Simulation summary

Ag2PdSn (No. 6) by PBE -> mean distance from the Pd site to its first shell of neighbours 2.928 Å
Pd5Ge2Si3 (No. 12) by PBEsol -> mean distance from the Pd site to its first shell of neighbours 2.880 Å
Pd4GeSi (No. 12) by PBE -> mean distance from the Pd site to its first shell of neighbours 2.862 Å
ZrPd3Si2Ge2 (Pm) by r2SCAN -> mean distance from the Pd site to its first shell of neighbours 2.747 Å